crystal & space group & system & method & remark & result \\
\hline
Ir_1 on clean AlN(10-10) & - & - & transition-state theory on rev-vdW-DF2 with r2SCAN+rVV10's prefactor & the same calculation in r2SCAN+rVV10 missed its lab check on barriers; assumes that the spin changes freely along the path & single-path hopping rate in the second most favorable direction at 25 °C 1.3e-14 s⁻¹; single-path hopping rate in the second most favorable direction at 100 °C 2.8e-09 s⁻¹; single-path hopping rate in the second most favorable direction at 250 °C 0.0033 s⁻¹; single-path hopping rate in the second most favorable direction at 400 °C 7.5 s⁻¹ \\
the reaction Si(CH3)(OC(CH3)(CHC(CH3)(O)))* → acac* + SiCH3* on Ni(111) & - & acac: acetylacetonate & r2SCAN+rVV10//rev-vdW-DF2 & the same calculation in rev-vdW-DF2 missed its lab check; the saddle has no imaginary mode on a rigid slab & transition-state energy relative to the adsorbed reactant 0.65 eV \\
elemental silicon-I & - & substitutional C next to Ni at an interstitial site, charge 0, atom: Ni with 7 Si at 2.26 to 2.92 Å, part of the defect & PBEsol ΔSCF on r2SCAN geometries & such values missed their lab check, which had only other elements; one k-point can split like atoms by about 0.3 eV & Ni 2p core-level shift with respect to the nickel interstitial in the 0 charge state 0.13 eV \\
O2 adsorbed on bare cubic TaN(100), distorted & - & coverage 0.65 per nm², intact & rev-vdW-DF2 & the thin slab distorts; the surface is metastable, as it has a lower form; at best metastable, as a reacted form is lower in r2SCAN+rVV10 & shortest adsorbate–surface O–Ta distance 1.99 Å \\
amorphous In-Ga-Zn-O (In:Ga:Zn = 1:2:1) & - & Ga atom (neighbours O at 1.88, 1.92, 1.96, 1.97 and 1.98 Å; nearest metal Ga at 2.87 Å; 4.31 Å from the defect) at an O vacancy (charge +1; the missing O was bonded to 3 In; nearest metals In at 2.0 Å, In at 2.2 Å, In at 2.8 Å, Ga at 3.3 Å and Ga at 3.9 Å) & r2SCAN & a learned potential made the glass; this form is never the stable one in HSE06 & s-orbital spin population in the atom's PAW sphere 0.004 electrons; p-projected spin density integrated over the atomic PAW sphere 0.000 electrons; d-projected spin population within the atomic PAW sphere 0.001 electrons \\
alpha-quartz SiO2 & P3221 & C on Si's site, net spin 1 μB at charge -1 and 0 μB at charge -2 & HISS & it has rearranged away from the named sites; one charge is never the lowest (negative U); the same atoms are lower as another defect; such barriers missed their lab check, and real ones can be far lower & classical electron-capture energy barrier from the crossing of the configuration-coordinate curves, initial charge -1 0.25 eV; Marcus electron-capture barrier, q = -1 0.23 eV \\
Zn and Hf co-doped wurtzite AlN (8.33% and 8.33% of cation sites, respectively) & - & (0001) film, equibiaxial strain 0%, one SQS realization, cell contents Al40Zn4Hf4N48 & r2SCAN+rVV10 & not checked against measurements & unit-cell parameter a 3.162 Å; unit-cell dimension along the c axis 5.007 Å \\
GaMe3 adsorbed on bare Ge(100), with buckled dimers (p(2×2)) & - & intact molecule, surface coverage 0.78 nm^-2 & RPA@PBEsol//r2SCAN+rVV10 & not checked against measurements; distant slab atoms move, so it may depend on the cell's size; at best metastable, as a reacted form is lower in r2SCAN+rVV10 & adsorption energy E_ads (negative = exothermic) -0.39 eV \\
InGaZnO4 & P2/m & Mg on Zn's site next to Zn on Ga's site, Ga and Zn ordered in rows, charge 0, spin 1/2, about C1 symmetry, nucleus: O with 3 Zn at 1.98 to 1.99 Å and 1 Ga at 2.00 Å, 2.63 Å from the atom with the most spin & r2SCAN on HSE06 geometries & - & ¹⁷O quadrupole coupling constant -2.01 MHz; local spin population from Voronoi analysis 0.086 electrons \\
Mo2N & I41/amd & randomly placed H atoms on N sites, 12.0 per 100 lattice sites, or 36% of the N sites & r2SCAN on PBEsol geometries & the perfect host distorts too; even the perfect host changes shape in PBEsol, so it may not keep this structure & N(E_F) 0.50 states/(eV atom) \\
wurtzite zinc(II) oxide & - & As at the Zn position & r2SCAN with HSE06 band edges & - & 0–0 transition energy for hole capture starting from charge state +1 1.30 eV; lattice relaxation energy for hole capture by the +1 charge state 0.85 eV; avg. phonon energy (h⁺ capture at q = +1) 40 meV; lower limit of the Huang-Rhys parameter for hole capture at q = +1 21.3; classical hole capture barrier from the configuration coordinate diagram (initial charge +1) 0.06 eV \\
aqueous equilibrium C4H15N3²⁺ ⇌ C4H14N3⁺ + H⁺ & - & ligand, in any protonation state: diethylenetriamine & PBE0-D3(BJ)/SMD//B3LYP-D4 with 12 explicit outer waters & the method's mean absolute error on like measurements is 1.6 log units & pK_a at 25 °C 7.6 \\
atomic N adsorbed on a free monolayer of h-BN & - & 0.74 adsorbates per nm² & r2SCAN+rVV10 & - & surface preparation energy (distortion to the adsorption geometry) 1.02 eV; adsorbate-slab interaction energy, excluding deformation energies -1.24 eV; nonlocal dispersion contribution to the adsorption energy -0.08 eV; adsorption-induced change in zero-point energy 0.09 eV; top harmonic vibrational wavenumber of the adsorbate 1161 cm⁻¹ \\
exchange reaction TiBr4(g) + Al(CH3)3(g) → Ti(CH3)Br3(g) + Al(CH3)2Br(g) & - & - & ωB97X-D3(BJ) & - & Ti–Br interatomic distance for the bond that reacts in the first reactant 2.30 Å; first-reactant Mayer bond order for the Ti–Br bond that undergoes reaction 1.24; q_Hirshfeld(Ti) in the first reactant 0.30 e; d(Al–C) of the reacting bond in the second reactant 1.96 Å; Mayer bond order in reactant 2 of the Al–C bond involved in the reaction 1.05; Hirshfeld partial charge on the Al atom of the second reactant 0.59 e \\
a free-standing (010) film of 6 cation layers cut from monoclinic (P21/c) Hf0.5Zr0.5O2 & - & Hf and Zr in alternate planes, with 4 H2O taken up on each face per 27 Å² cell & HSE06 on r2SCAN+rVV10 geometries & not checked against measurements; some molecules are loosely bound and turn easily; sensitive to the arrangement of H; the k-mesh can miss a band edge & depth of the valence band maximum below the higher of the two surface vacuum levels 7.67 eV; E_vac − E_VBM at the surface with the lower E_vac 6.45 eV; E_vac − E_CBM at the surface with the higher vacuum level 2.16 eV; electron affinity (EA) on the lower-vacuum-level side 0.94 eV; calculated bandgap energy (counting any surface states) 5.5 eV \\
monocation [Ga(C5H7O2)(OH)(H2O)3]⁺ in water solution & - & octahedral, singlet, ligand bound by 2 carbonyl O; ligand, in any protonation state: acetylacetonate & ωB97M-V/SMD//B3LYP-D4 with no outer waters & - & lowest Wiberg bond order from Ga to the ligand's carbonyl O 0.44; highest Wiberg bond order from Ga to the ligand's carbonyl O 0.46; WBI of the Ga–O(hydroxide) bond 0.66; min. Ga–O(aqua) Wiberg bond order (WBO) 0.32; largest Ga–O(water) Wiberg bond index 0.33 \\
[Al(H2O)6]^3+ + C4H5NO4^2- = [Al(C4H5NO4)(H2O)3]^+ + 3 H2O (aqueous) & - & ligand, in any protonation state: L-aspartate & ωB97M-V/SMD//B3LYP-D4 with 12 explicit outer waters plus a DLPNO-CCSD(T) correction found without them & the same calculation in ωB97M-V/SMD missed its lab check; the method's mean absolute error on like measurements is 2.3 log units & decadic logarithm of the complexation constant at 25 °C 13.8 \\
near-interfacial oxygen vacancy in the Al2O3/Si(001) system & - & 0.2 Å into the amorphous Al2O3 from interface 1, the upper (001) face of Si against Al2O3, total charge 0, reaction: among the atoms of the O vacancy + H2, a step that breaks Si-Si, Al-O, O-Al, O-Al and H-H and forms Si-H, Si-H, Si-H and Al-H & r2SCAN & one path at one site in one model; a more direct path may be much lower; only H's modes are counted; not checked against measurements & ΔZPE of the forward barrier for H -0.041 eV; ΔE_ZPE‡ (forward, D) -0.029 eV; change in reverse barrier height due to zero-point energy, H case -0.092 eV; ZPVE correction to the reverse reaction barrier with D -0.065 eV; ZPE correction to the reaction energy (H) 0.051 eV; zero-point energy correction to the reaction energy, with deuterium 0.036 eV \\
CHNH* on the Ni-terminated δ-Ni2Si(100) surface (axes b < a < c) & - & - & r2SCAN+rVV10//rev-vdW-DF2 & the same calculation in rev-vdW-DF2 missed its lab check & energy of formation from CH4(g), NH3(g) and H2(g) 1.32 eV \\
SiHN(CH3)2(a) → SiN(CH3)2(a) + H(a) on the Si-terminated (112) face of the tetragonal polymorph of WSi2 & - & - & optB88-vdW//rev-vdW-DF2 & not checked against measurements; the surface itself rearranges & ΔE of reaction with adsorbates at infinite separation -0.09 eV \\
B-doped wurtzite Ga0.75Sc0.25N with B on 8.33% of cation sites & - & zero stress, single Ga32Sc12B4N48 SQS, homogeneous polarization switching via the nonpolar h-BN-like phase & r2SCAN+rVV10 & - & switched charge density along c divided by two (P_s) 126.4 μC/cm2; mean distance moved by the anions relative to the cations 1.226 Å; Z* of an anion averaged over its travel -3.01 e \\
silicon carbodiimide nitride & Aea2, No. 41 & Al at the Si position, for atomic reservoirs at Δμ(Al) = -3.26 eV and Δμ(Si) = -2.98 eV, zero being the pure element & r2SCAN with HSE06 band edges + a polaron self-interaction correction & the host itself is unstable; the chemical potentials are unsure; not checked against measurements & ΔE_f(q = 0) with the Fermi energy at the VBM 1.46 eV \\
H-occupied O vacancy in amorphous In-Si oxide with In:Si = 5:1 & - & 0 charge state, H–In bond lengths 2.05 Å and 2.08 Å, shortest H···O distance 2.65 Å & r2SCAN & a learned potential made the glass & H Bader charge -0.49 e \\
Ni2Al3 & P-3m1 & Al vacancy & r2SCAN + transition-state theory with r2SCAN vibrations & this method missed its lab check on diffusion in compounds & log10 D_defect (cm²/s) at 300 °C, in-plane (⊥ c) -8.3 \\